First-principles data

crystal & space group & case & method & result \\
\hline
tetragonal Mn$_{2}$FeAl$_{3}$ & P4/mmm & - & r2SCAN+rVV10 & average DOS within approximately ±0.4 eV of the Fermi level 0.660 states/eV per atom; spin polarisation of the electronic states near the Fermi level -33.45 %; maximum local spin moment 3.126 μ_B \\
Ti8Ru3Pd & P4/mmm & neutral Ti vacancy (site 3 of 4), 48-atom cell, from the pure elements & PET-MAD-S 1.6 (machine-learned potential) & energy of formation 3.39 eV \\